Computed values

Crystal; Functional; Remark; Result
c-CCH2CH2CCHCH2CHCH/Ir(100); rev-vdW-DF2; this method missed its lab check; formation energy referenced to gas-phase CH4 and H2 6.09 eV
surface-bound Mo(NH2)(PF3)4 on (001)-oriented, Mo/N-terminated beta-phase Mo2N; RPBE//rev-vdW-DF2; "the same calculation in rev-vdW-DF2 missed its lab check; some starts fell apart, so it may be short-lived"; formation energy relative to Mo(s), HF(g), PH3(g), NH3(g) and H2(g) -5.85 eV